First-principles data

| crystal | symmetry | functional | result |
|---|---|---|---|
| La2ScAg2 | P4/mbm | r²SCAN | nearest-neighbour Ag–Ag distance 2.91 angstrom; minimum La–Ag interatomic distance 3.08 angstrom; minimum Sc–Ag interatomic distance 3.31 angstrom |
| Cs2NaNpF6 | Fm-3m | r²SCAN | minimum Na–F interatomic distance 2.31 angstrom; minimum Np–F interatomic distance 2.31 angstrom; minimum Cs–F interatomic distance 3.26 angstrom |
| C6H14Mo2N2O8S4Zn | P21 | r2SCAN+rVV10 | minimum H–O interatomic distance 0.97 angstrom; minimum N–H interatomic distance 1.02 angstrom; minimum H–C interatomic distance 1.09 angstrom; minimum C–O interatomic distance 1.24 angstrom; minimum Mo–O interatomic distance 1.69 angstrom; minimum C–S interatomic distance 1.84 angstrom |
| Y2PdAg | Fm-3m | r²SCAN | minimum Y–Ag interatomic distance 3.08 angstrom; minimum Y–Pd interatomic distance 3.08 angstrom |